Computed values

LAK gives SnGeSi2O8 [P3] (at 4 GPa) a harmonic average of the effective mass of holes over crystal directions of 1.513 mₑ.
DFT-r2SCAN predicts that HfSnSi<sub>2</sub>O<sub>8</sub> [P3, #143] (at 4 GPa) has a harmonic average of the effective mass of holes over crystal directions of 2.688 mₑ.
DFT-r2SCAN predicts that orthorhombic ZnSiN2 [Pna21] (at 15 GPa) (remark: doubtful) has a harmonic average of the effective mass of holes over crystal directions of 1.194 mₑ.
DFT-PBEsol gives HgCd2Zn2S5 [R3m] (+1% biaxial strain in the (0001) plane) a harmonic average of the effective mass of holes over crystal directions of 0.255 mₑ, a strain energy of 1.446 meV atom⁻¹ and an average in-plane stress (tensile positive) of 1.025 GPa.
PBE+D3 predicts that KO<sub>3</sub>Br [R3m, #160] has a harmonic average of the effective mass of holes over crystal directions of 2.353 mₑ.
PW91 predicts that Ge<sub>2</sub>N<sub>2</sub>O [Cmc2<sub>1</sub>, #36] (+0.5% biaxial strain in the (001) plane) has a harmonic average of the effective mass of holes over crystal directions of 1.545 mₑ.
PBE+D3 gives Li<sub>2</sub>CuTeS<sub>3</sub>I [Cm, #8] (+2% biaxial strain in the (010) plane) a harmonic average of the effective mass of holes over crystal directions of 0.752 mₑ.
DFT (LDA) gives InGaAl2Se6 [Cm] (-1.2% biaxial strain in the (001) plane) (remark: doubtful) a harmonic average of the effective mass of holes over crystal directions of 0.641 mₑ.
DFT-PBEsol predicts that WMoO<sub>6</sub> [P4cc, #103] (-1% biaxial strain in the (110) plane) (remark: doubtful) has a harmonic average of the effective mass of holes over crystal directions of 1.792 mₑ.
DFT-PBE predicts that Pb2SbBr [P3m1] (+1.5% biaxial strain in the (0001) plane) (remark: doubtful) has a harmonic average of the effective mass of holes over crystal directions of 3.073 mₑ.
DFT-r2SCAN predicts that GeSiO<sub>4</sub> [Fmmm, #69] (at 4 GPa) (remark: doubtful) has a harmonic average of the effective mass of holes over crystal directions of 1.718 mₑ.
DFT-r2SCAN gives a 2D sheet of BiAs<sub>5</sub>Se<sub>2</sub>Te<sub>7</sub> (on the lattice of BiSb5Se2Te7) a harmonic average of the effective mass of holes over crystal directions of 0.996 mₑ.
r2SCAN+SOC predicts that SnSi7C8 [P3m1] has a harmonic average of the effective mass of holes over crystal directions of 0.738 mₑ.
DFT-PBEsol gives lead metastannate [C2/m, #12] a harmonic average of the effective mass of holes over crystal directions of 1.164 mₑ.
DFT-PBEsol predicts that Lu3In2N5 [C2/m] has a harmonic average of the effective mass of holes over crystal directions of 0.593 mₑ.
DFT-PBE gives barium plumbate [Imma, #74] (-1.5% uniaxial strain along [100], other dimensions held) (remark: doubtful: the gap is so narrow that the bands may be inverted) a harmonic average of the effective mass of holes over crystal directions of 1.230 mₑ.
DFT-PBE predicts that HfZrSn<sub>2</sub>O<sub>8</sub> [Pm, #6] (on the lattice of HfZrTi2O8) (remark: doubtful) has a harmonic average of the effective mass of holes over crystal directions of 5.590 mₑ.
DFT-PBEsol predicts that InSn<sub>2</sub>NbO<sub>6</sub> [P4/mmm, #123] (remark: doubtful) has a harmonic average of the effective mass of holes over crystal directions of 0.660 mₑ.
DFT-PBEsol predicts that Hf<sub>2</sub>Zr<sub>3</sub>O<sub>10</sub> [R-3m, #166] (at 4 GPa) has a harmonic average of the effective mass of holes over crystal directions of 0.703 mₑ.
DFT-PBEsol predicts that monoclinic hafnium dioxide [P2<sub>1</sub>/c, #14] (remark: doubtful) has a harmonic average of the effective mass of holes over crystal directions of 2.622 mₑ.
DFT-PBE gives MgCdZn<sub>2</sub>S<sub>4</sub> [Pm, #6] (+1.5% biaxial strain in the (001) plane) a harmonic average of the effective mass of holes over crystal directions of 0.427 mₑ, a strain energy of 2.999 meV atom⁻¹ and an average in-plane stress (tensile positive) of 1.560 GPa.
r2SCAN+rVV10 gives InGaSSe [R3m, #160] (+1.5% uniaxial strain along [11-20]) a harmonic average of the effective mass of holes over crystal directions of 0.307 mₑ.
GLLB-SC predicts that ZrGeSiO<sub>6</sub> [P2, #3] (at 5 GPa) (remark: doubtful) has a harmonic average of the effective mass of holes over crystal directions of 3.260 mₑ.
DFT-PBE predicts that ferroelectric lithium tantalate (+1% biaxial strain in the (0001) plane) (remark: doubtful) has a harmonic average of the effective mass of holes over crystal directions of 2.090 mₑ.